| compound | space group | system | theory | result |
|---|---|---|---|---|
| GaPSeS3 | P1 | F on S's site, site 1a at 0.59 0.66 0.74, in the growth that favours it most | r2SCAN with HSE06 band edges | defect formation energy at mid-gap 1.24 eV |
| La4Ge3S12 (11-20) | No. 161 | outermost layer S (out of LaS2), subsurface LaS (out of LaS2) and GeS, from the bulk band edges | DFT-HSE06 | ionization energy 6.82 eV |